Calculated properties

According to r2SCAN+rVV10, rhombohedral Ag2 Br6 W1 [R$\bar{3}$, #148] (+1.5% isotropic strain within the (0001) plane) has a calculated E$_{gap}$ of 0.00 eV.
At the HSE06 level, tetragonal Ge2 N4 Si1 [I$\bar{4}$2d, #122] (+2% [001] uniaxial strain, lateral dimensions fixed) shows an average distance from each atom to its closest neighbor of 1.778 angstrom, a d$_{min}$(Ge–first shell) of 1.850 angstrom and a longest center-to-vertex distance in the Ge coordination polyhedron of 1.855 angstrom.
At the TASK level, tetragonal Cu1 Eu1 F1 S1 [P4/nmm, #129] (+2% [001] uniaxial strain, lateral dimensions fixed) shows a largest single-site spin moment (m$_{max}$) of 6.591 μB.
At the PBEsol level, trigonal O6 Sb2 Sn1 [P$\bar{3}$1m, #162] shows a formation energy of -1.47 eV per atom.
According to HISS+SOC, C4Br4S3 [P-1] (on the lattice of C4Cl4S3) has a calculated E$_{gap}$ of 2.73 eV.
According to r2SCAN, tetragonal Ga5 Mn4 Ni1 [P4/mmm, #123] has a reflectivity at 589 nm of 49.66 %, a n(589 nm) of 3.062, an extinction coefficient at 589 nm of 2.798, a n(193 nm) of 1.763 and an extinction coefficient at 193 nm of 2.757.
According to r2SCAN, tetragonal Ba2 La1 O6 Sb1 [P4/mmm, #123] has a ρ$_{calc}$ of 6.241 g/cm3, an average distance from each atom to its closest neighbor of 2.285 angstrom, a cell parameter a of 4.403 angstrom, a cell length c of 8.665 angstrom and an average distance from the La site to its 4 nearest neighbors of 2.201 angstrom.
According to r2SCAN, In5GaAlSb7 [R3m] has a mean atomic volume of 26.9 Å^3/atom.
At the PBEsol level, rhombohedral Ni2 Np1 [R$\bar{3}$m, #166] (uniaxial [0001] strain of +1.5%) shows a magnetic moment per atom of 0.00 μ_B/atom. In experiments on unstrained Ni2 Np1 (cubic Laves phase (MgCu2 type), Fd-3m), the saturation moment per atom is 0.333 μB (magnetization).
According to LDA, Rb2AuCuTe2 [C2/m] has a mean atomic volume of 33.6 Å^3/atom.
At the r2SCAN level, trigonal Pb3 S6 Se2 Zn5 [P3m1, #156] shows a formation energy of -0.72 eV per atom.
According to HSE06, trigonal Ge3 Ni1 Pt2 Zr3 [P3m1, #156] (+1% isotropic strain within the (11$\bar{2}$0) plane) has a calculated E$_{g}$^dir of 1.746 eV, a m$_{h}$* (harmonic average over directions) of 0.432 m₀, a strain-induced change in total energy of 3.192 meV atom⁻¹ and a mean biaxial stress (tension positive) of 2.718 GPa.
According to HSE06, orthorhombic Mo9 Nb2 Ti1 [Immm, #71] has an electronic density of states near the Fermi level (within about 0.4 eV) of 0.436 states/eV per atom.
According to PET-MAD-S 1.6 (machine-learned potential), orthorhombic Cd1 Cu2 Te4 Zr1 [Aem2, #39] has a softest optical mode frequency at q = 0 (negative if unstable) of 23.63 cm^-1.
At the PBEsol level, tetragonal Ca3 Hf2 O9 Sn1 [P4/mmm, #123] (at a pressure of 1.5 GPa) shows a mean atomic volume of 13.2 Å^3/atom.
According to PBEsol, hexagonal Ba1 O3 Pd1 [P6$_{3}$/mmc, #194] has a mean atomic volume of 14.5 Å^3/atom.
At the r2SCAN level, CrB-type niobium monoboride (+1.5% isotropic strain within the (001) plane) shows a longest center-to-vertex distance in the B coordination polyhedron of 1.868 angstrom and a strain perpendicular to the (001) plane of -0.778 %.
According to PBEsol, LaIrGa2 [Cmcm] has a calculated E$_{gap}$ of 0.00 eV.
According to DD-r2SCANH, monoclinic Br1 I2 [C2, #5] (remark: doubtful: differences from other cells or methods may come from unequal k-meshes, smearings or other settings) has a calculated E$_{g}$^dir of 2.504 eV.
According to MACE-MPA-0 (machine-learned potential), orthorhombic Fe2 Ni3 Pd3 [Pmmm, #47] (-1% isotropic strain within the (001) plane) has a mean atomic volume of 13.0 Å^3/atom.
At the r2SCAN level, orthorhombic Ag1 Zn5 [Cmmm, #65] (uniaxial [010] strain of -2.25%) shows a longest center-to-vertex distance in the Zn coordination polyhedron of 2.782 angstrom and an average Poisson strain of 0.959 %.
At the SCAN+rVV10 level, HfNbSnS6 [P312] shows a calculated E$_{gap}$ of 0.00 eV.
At the PET-OMat-S (machine-learned potential) level, trigonal Nb10 Si7 [P$\bar{3}$1m, #162] (remark: without LO-TO splitting) shows a top zone-centre optical mode of 419 cm^-1.
According to rev-vdW-DF2, triclinic arsenious sulfide [P$\bar{1}$, #2] (+1.5% [010] uniaxial strain, lateral dimensions fixed) has an average electron effective mass of 0.65 m₀.